Calculated properties

At the r2SCAN level, Sr₂AgTaO₆ (P2₁/m) shows a D_calc of 6.74 g/cc, an energy relative to competing phases of 61 meV per atom and an E_coh per atom of 5.60 eV per atom.